VPt5Ni6 (Immm) | HSE06 hybrid DFT | D(E) averaged from about 0.4 eV below to about 0.4 eV above EF 0.750 states/eV per atom
Ti6PdSb2 (P31m), neutral Ti vacancy defect (13-fold site), 27-atom cell, from the pure elements | PET-OMat-S (machine-learned potential) | defect formation energy 1.93 eV